Calculated properties

At the HISS level, a (0001) surface slab of cobalt (slab thickness of about 10 Å) shows a density of states within about 0.2 eV of the Fermi level of 0.189 states/eV per atom, a spin polarisation near the Fermi level of -6.20 % and a largest spin moment on one atom of 2.079 μB.

At the DFT (LDA) level, the (100) orthorhombic CoMn surface (Pmma) (9.7 Å thick layer) shows a density of states within about 0.2 eV of the Fermi level of 1.325 states/eV per atom.

At the DFT (r2SCAN) level, the (110) tetragonal SnTe$_3$ surface (P4/nmm) (9.3 Å thick layer) shows a density of states within about 0.2 eV of the Fermi level of 0.300 states/eV per atom.

At the TM level, an ultrathin sheet of monoclinic SnTiSe$_4$ (C2/m) (4L) shows a density of states within about 0.2 eV of the Fermi level of 0.305 states/eV per atom.

According to DFT-PBEsol, the (101) tetragonal Rh$_2$FeTi$_3$ surface (P4/mmm) (8.4 Å thick layer) has a density of states within about 0.2 eV of the Fermi level of 0.844 states/eV per atom.

According to PBEsol+SOC, the (001) rock-salt neptunium arsenide surface (14.3 Å thick layer) has a density of states within about 0.2 eV of the Fermi level of 2.901 states/eV per atom, a largest spin moment on one atom of 3.257 μB and a largest orbital moment on one atom, in size of 3.840 μB.

At the HISS level, the (110) monoclinic Sc$_3$Te$_2$Se$_2$ surface (C2/m) (11.1 Å thick layer) shows a density of states within about 0.2 eV of the Fermi level of 0.212 states/eV per atom.

According to hybrid DFT (HSE06), tetragonal PdIrLa$_2$ (P4/mmm) has a density of states within about 0.2 eV of the Fermi level of 0.389 states/eV per atom and a mean Fermi velocity of 7.557 10⁵ m/s.

According to HISS, the (110) tetragonal Ga$_4$ZnMg$_5$ surface (P4/mmm) (9.3 Å thick layer) has a density of states within about 0.2 eV of the Fermi level of 0.323 states/eV per atom.

According to DFT (r2SCAN), the (110) cubic Ir$_2$FeMg surface (Fm$\bar{3}$m) (8.5 Å thick layer) has a density of states within about 0.2 eV of the Fermi level of 0.661 states/eV per atom, a spin polarisation near the Fermi level of -8.86 % and a largest spin moment on one atom of 3.418 μB.

According to r2SCAN+SOC, rhombohedral Ga$_4$InPSb$_4$ (R3m) has a density of states within about 0.2 eV of the Fermi level of 0.034 states/eV per atom.

At the r2SCAN+SOC level, the (001) cubic GaAuBa surface (P2$_1$3) (13.8 Å thick layer) shows a density of states within about 0.2 eV of the Fermi level of 0.444 states/eV per atom.